Simulation summary

Crystal  Symmetry  Case  Theory  Remark  Result
Pb4Sc16O19F18  C2  -  HSE06+D3  -  calculated minimum direct band gap 4.02 eV; mass density 5.23 g cm⁻³; E_compound − E_competing phases 58 meV/atom
Li5O3H  P2_1/m, no. 11  element: Li, temperature: 600, vacancies: 2  PET-MAD corrected by r2SCAN, by classical dynamics  an upper limit  log10 of the Li tracer diffusion coefficient (or its upper bound) at 600 K with 2% Li vacancies, from MD with a DFT-corrected potential -6.57 cm²/s; log₁₀ of the 600 K Li ionic conductivity σ (Li vacancy fraction 2%, may be an upper limit) -1.16 log₁₀ of S/cm
Pd2Ac  I4/mmm, no. 139  -  DFT-r2SCAN  -  magnetic moment 0.0 μB/atom
ZnPdLi  Cmmm, no. 65  -  DFT-r2SCAN  -  mass density 7.14 g cm⁻³; cohesive energy of the solid 2.84 eV/atom; total DOS at the Fermi energy 0.26 per eV per atom
PaAcO4  I4_1/a, no. 88  -  DFT-r2SCAN  -  mass density 9.62 g cm⁻³; E_compound − E_competing phases 52 meV/atom; cohesive energy of the solid 7.43 eV/atom
InPt2La2  P4/mbm, no. 127  -  DFT-r2SCAN  -  V/N 25 Å^3/atom
BiCs7Te  Amm2, no. 38  -  rev-vdW-DF2  -  V/N 63 Å^3/atom
elpasolite YNaRb2F6  Fm-3m, no. 225  -  DFT-HSE06  -  calculated energy gap 8.8 eV
KAuI4O12  P-1, no. 2  -  DFT-r2SCAN  -  magnetic moment 0.0 μB/atom
CsBe2BS4  Ima2  (211) surface  r2SCAN+rVV10  -  surface energy γ 0.4 J m-2
W2ThO8  P-3m1, no. 164  -  r2SCAN, averaged at 300 K  -  avg. m_h* 5.20 m_0
beryllium-doped GaAs containing 10 mol% GaP, with a dopant concentration of 10^17.9 cm⁻³, after growth in 10^−1.5 bar of hydrogen at 800 °C and anion share 0.94 followed by annealing at 425 °C  -  -  Ours   (r2SCAN)  -  μ − μ_sat -0.836 eV
PdPtGe  Pnma  (212) surface  DFT-r2SCAN  -  surface energy γ 1.2 J m-2
WLu6O12  R-3, no. 148  -  DFT-HSE06  -  calculated minimum direct band gap 4.42 eV
Cu–0.14% Zr with a grain size of 120 nm and Σ5(310) grain boundaries  -  -  PBE activation and segregation energies in a Korhonen-type stress, solute and void model  -  log10 TTF (hours) 6.39
TlGeIO6  P312, no. 149  -  DFT-r2SCAN  -  ΔE_f -0.9 eV/atom
NV⁻ center in 3C-SiC with Ge at the cap site and C at the back site under (−2, −2, +2)% strain  -  -  VASP (PBE, k-mesh)  -  ZPL 1.054 eV; Huang–Rhys parameter S 1.97; radiative lifetime 79.8 ns
YAsO3  P21/c  (100) surface  band alignment in G0W0 (on r2SCAN's bands)  -  E_vac − E_VBM at the G0W0 level 6.31 eV; E_vac − E_CBM (G0W0, most stable face) 1.72 eV
GaAs, doped with 10^17.55 cm⁻³ Mg, grown at 700 °C with anion share 0.5  -  -  HSE (33% exact exchange) defect energies in mass action  -  log10 of the hole concentration in cm⁻³ 17.50; μ − μ_sat -0.338 eV
Zr2InGa5  I4/mmm  -  DFT-r2SCAN  -  V/N 18 Å^3/atom
Zn2Be4Ca3As6  C2/c, no. 15  -  r2SCAN+rVV10  -  mass density 4.41 g cm⁻³; E_compound − E_competing phases 12 meV/atom; cohesive energy of the solid 3.70 eV/atom
LiRbS  P4/nmm, no. 129  -  r2SCAN+rVV10  -  ΔE_f -1.4 eV/atom
(0001) Pt2KSi surface  P-3m1, no. 164  -  DFT-r2SCAN  -  surface energy γ 0.4 J m-2
Al knocked out of AlN  -  -  PBEsol Born-Oppenheimer dynamics with relativistic knock-on kinematics  -  minimum electron energy for atomic displacement 227 keV
Cd2PbBr6  R-3m, no. 166  -  r2SCAN+rVV10  -  mass density 5.49 g cm⁻³; E_compound − E_competing phases 31 meV/atom; cohesive energy of the solid 2.63 eV/atom
dolomite-type BaTiB2O6  -  -  r2SCAN+rVV10  -  electron effective mass 2.50 m_0
FeLa2  P4_2/mnm, no. 136  -  DFT-PBE  -  magnetic moment 0.0 μB/atom
TlInBr4Cl2  C2  -  r2SCAN+rVV10  -  V/N 30 Å^3/atom
HfGa2I6  P2_1/c, no. 14  -  r2SCAN+rVV10  -  V/N 37 Å^3/atom
SiS2O8  R-3c, no. 167  -  r2SCAN+D4  -  mass density 2.95 g cm⁻³; E_compound − E_competing phases -34 meV/atom
(010) AgAcCaSi2 surface  Cmcm, no. 63  -  DFT-r2SCAN  -  workfunction 2.1 eV
TiN on a seven-monolayer aluminum nitride film on GaN strained by +0%, with indium in channel plane 3  -  -  Ours   (LDA)  planes in order from the GaN  sheet carrier density 8.88 10¹²/cm²; average potential barrier height 2.05 eV; minimum intralayer buckling δ_min of the nitride planes 0.55 Å; depth of the two-dimensional electron gas 5.56 Å